{"formula": "RuIrO4", "sg": "Cmmm, #65", "case": "-2.4% (010) biaxial strain, out-of-plane dimension fixed", "xc": "r²SCAN", "mean nearest-neighbour (NN) spacing [Å]": 1.920, "longest Ir–neighbour distance in the first coordination sphere [Å]": 1.957}
{"formula": "ScAlN2", "sg": "P4/mmm, #123", "case": "+2% biaxial strain parallel to (001)", "xc": "GW (G₀W₀@PBE)", "theoretical smallest direct gap [eV]": 1.832}